First-principles data

Compound, Case, Method, Result
gaseous AlMe2(OtBu)⁺, "doublet, cation of: (tert-butoxo)dimethylaluminium", ωB97X-D3(BJ), shortest centre–ligand Al–C bond distance 1.930 Å; longest Al–C distance from the central atom to a ligand 2.205 Å; Al–O distance 1.617 Å; C–Al–C valence angle 106 °; minimum C-Al-O angle 109 °; largest C–Al–O bond angle 145 °
gaseous Al(allyl)3, name: tris(allyl)aluminium, ωB97X-D3(BJ), shortest centre–ligand Al–C bond distance 1.971 Å; longest Al–C distance from the central atom to a ligand 3.859 Å; smallest allyl-Al-allyl angle 93 degrees; largest allyl-Al-allyl angle 165 degrees
gaseous AlMe2(O2CH)⁺, "doublet, cation of: (formato)dimethylaluminium", ωB97X-D3(BJ), shortest centre–ligand Al–C bond distance 1.924 Å; longest Al–C distance from the central atom to a ligand 2.201 Å; distance from the aluminum centre to a ligand oxygen atom 1.861 Å; C–Al–C valence angle 103 °; minimum C-Al-O angle 106 °; largest C–Al–O bond angle 133 °
gaseous AlMe2(dmp)⁺, "doublet, cation of: (3-dimethylaminopropyl)dimethylaluminium", ωB97X-D3(BJ), shortest centre–ligand Al–C bond distance 1.934 Å; longest Al–C distance from the central atom to a ligand 2.367 Å; Al–N distance 2.000 Å; minimum C-Al-C angle 102 °; widest C–Al–C angle 132 °; minimum C-Al-N angle 86 °
gaseous AlMe2Ph⁻, "doublet, anion of: dimethyl(phenyl)aluminium", ωB97X-D3(BJ), shortest centre–ligand Al–C bond distance 2.011 Å; longest Al–C distance from the central atom to a ligand 2.016 Å; minimum C-Al-C angle 109 °; widest C–Al–C angle 112 °
gaseous AlMe3(thf)⁺, "doublet, cation of: trimethyl(tetrahydrofuran)aluminium", ωB97X-D3(BJ), shortest centre–ligand Al–C bond distance 1.933 Å; longest Al–C distance from the central atom to a ligand 2.354 Å; Al–O distance 1.861 Å; minimum C-Al-C angle 99 °; widest C–Al–C angle 136 °; minimum C-Al-O angle 98 °
gaseous Al(EtCp)Cl2, -, PBE0-D3(BJ), "minimum Al–C distance between the central atom and the ligands 2.192 Å; maximum aluminum-carbon bond distance, central atom to ligand 2.234 Å; d(Al-Cl), central atom to ligand 2.12 Å; net atomic charge of the central Al (IAO analysis) 1.09 e; Bader atomic charge at the Al centre 2.42 e"